Simulation summary

Zr2RuIn (P4/mmm, #123), 16 GPa / TPSS / atomic volume 17.8 Å^3/atom
LaPdCu2 (R3m, #160) / BLYP / formation energy per atom -0.49 eV atom⁻¹
Mg2PtPd (I4/mmm, #139) / GGA-PBEsol / formation energy per atom -0.77 eV atom⁻¹
ordered Si0.5Ge0.5 (P-6m2, #187) / r2SCANh / computed minimum direct energy gap 1.278 eV
gamma-indium(II) selenide / rev-vdW-DF2 / atomic volume 29.9 Å^3/atom
Hf3Ti2In (Cmmm, #65) / GGA-PBEsol / atomic volume 19.7 Å^3/atom
Ti2Pt2InSb (I-42d, #122) / GGA-PBEsol (remark: doubtful) / average ε∞ 21.02 / lattice thermal conductivity at 300 K, averaged over x, y and z 13.68 W/(m·K) / κL perpendicular to c at 300 K 13.95 W/(m·K) / lattice thermal conductivity in the c direction at 300 K 13.15 W/(m·K) / average κL at 300 K (isotopically pure) 13.83 W/(m·K) / n∞ (orientational average) 4.584
BaMnGa2Ge (P4/mmm, #123) / WC / elastic stiffness constant C33 218.9 GPa / elastic stiffness constant C44 35.29 GPa / ν (Hill average) 0.231 / longitudinal acoustic velocity (polycrystalline average) 4.816 km s⁻¹ / polycrystalline transverse sound velocity 2.849 km s⁻¹ / θD from the mean sound velocity 342.6 K